formula	space group	system	method	remark	result
reaction Rh(C2H4)2(acac)* → Rh(CH3C(O)CHC(CH2)O)(C2H4)2* + H* on Rh(111) precovered with 6.4 CH3 per nm²	-	1.57 nm² cell, acac: acetylacetonate	RPBE//rev-vdW-DF2	the barrier may be too high, as the path starts above the reactants' lowest state; any barrier to entering the layer is left out	energy of the transition state relative to the gas-phase reactant 3.20 eV
HfZrO4	Pc	interstitial N, net spin 1 μB at charge -2 and 0 μB at charge -3	HISS	one charge is never the lowest (negative U); the same atoms are lower as another defect; the host also self-traps holes; such values missed their lab check	emission width at 0 K (hole capture at charge -3) 0.56 eV